Simulation summary

- ZnSiN₂ (zinc silicon nitride) (R3m), (11-20) surface plane, 9.2 Å thick film: optB88-vdW calculated smallest direct gap 1.239 eV
- 3R-MoSSe (R3m), freestanding sheet, N = 2 layers: rVV10 cleavage energy 0.52 J/m2
- InGa₅Te₆ (Cm), freestanding sheet, layer number N = 1: r2SCAN+D3(BJ) heat of formation -0.35 eV per atom
- LuRuB₄ (Pbam), C at the B position (site 1 of 4), 3.12% C doping: r2SCAN a-axis length 5.880 Å, lattice parameter b 11.35 Å, lattice parameter c 3.508 Å, mean distance between the dopant and its 3 nearest neighbours 1.739 Å, lattice volume change on a per-atom basis -0.397 %
- W₂MoSi₆(001) surface (C222), 13.2 Å thick film: LDA work function Φ 4.50 eV
- ordered Sn₀.₂₅Si₀.₂₅Ge₀.₅ (Pm), neutral missing Sn atom (site 1 of 3), pure-element reservoirs, 24-atom supercell: MACE-MPA-0 (machine-learned potential) ΔEf 1.36 eV
- H₂P₂ZrO₆ (P-3m1), freestanding sheet, layer number N = 1: PBE+D3(BJ) calculated band gap 4.34 eV
- stannite-type Cu₂CdSnTe₄, Pd at the Cu position, sublattice concentration 1/8: PBEsol a-axis length 6.218 Å, lattice parameter c 12.31 Å, mean distance between the dopant and its 4 nearest neighbours 2.607 Å, lattice volume change on a per-atom basis 0.417 %
- TaReS2Te2 (Imm2): MACE-MPA-0 (machine-learned potential) heat of formation -0.57 eV per atom
- BaZnOS (barium zinc oxysulfide) (Cmcm): MACE-MPA-0 (machine-learned potential) heat of formation -1.84 eV per atom
- Li₂FeNiO₄ (I-4m2): LDA V/N 7.7 A^3/atom
- ordered Si₁.₅Ge₀.₅C(100) surface (I-4m2), 9.8 Å thick film: PBEsol D(E) averaged from about 0.2 eV below to about 0.2 eV above EF 0.127 states/eV per atom
- WMoSe4 (Pmma), sheet, 1 layer: LDA electron affinity 3.96 eV
- MgAl₂Se₄ (Fd-3m): PBEsol mass per unit volume 4.236 g/cm³, mean nearest-neighbour (NN) spacing 2.547 Å, a-axis length 10.73 Å, avg. distance from Mg to its 4 NNs 2.539 Å
- CdSb (cadmium antimonide) (Pbca), (010) surface plane, 12.2 Å thick film: LDA E_vac − E_VBM 4.61 eV
- Li₄PdCdIn₂ (R3m): AM05 D(E) averaged from about 0.4 eV below to about 0.4 eV above EF 0.328 states/eV per atom